* SnGeSi₄O₁₂ (#5): r2SCAN (remark: doubtful: it includes the strain energy of another functional's geometry) enthalpy of mixing ΔH_mix from the C2 end members GeSi₂O₆ and SnSi₂O₆ 3.488 meV atom⁻¹